Formula	System	Method	Remark	Result
second transition state in the aqueous cleavage of the Si-H bond of Si(SiH3)3-H (a cluster model of silicon) by HF	4 further explicit waters, etchant at 1 mol/L, associative path; at this point: Si-H breaks and H transfer	B3LYP-D4/C-PCM	-	Si–H_LG distance (LG: leaving group) 1.866 Å; imaginary-mode frequency ν_i (magnitude) 792 cm-1
the second transition state in the aqueous oxidation of the Si-H bond of Si(OSiH3)(SiH3)2-H (a cluster model of silicon's native oxide) by ClO⁻	3 further explicit waters, etchant at 1 mol/L, multistep oxidation; at this point: H-O forms, Si-H breaks and O-Cl breaks	B3LYP-D4/C-PCM	-	Si–H_LG distance (LG: leaving group) 1.600 Å; imaginary-mode frequency ν_i (magnitude) 311 cm-1
vapor-phase oxidative addition (OA) step Pt(CH₃)₂(CO) + SiH₂Cl₂ → PtH(SiHCl₂)(CH₃)₂(CO)	-	ωB97X-D3(BJ)	the bond is only partly broken in the product	internuclear distance R(Si-H) of the ruptured bond in the reaction product 1.79 Å; Mayer bond order between the formerly bonded Si and H atoms in the product 0.42; r_Pt–Si (new bond, product geometry) 2.31 Å; Mayer bond order of the new Pt-Si bond in the product 0.76; r_Pt–H (new bond, product geometry) 1.66 Å; Mayer bond order of the new Pt-H bond in the product 0.51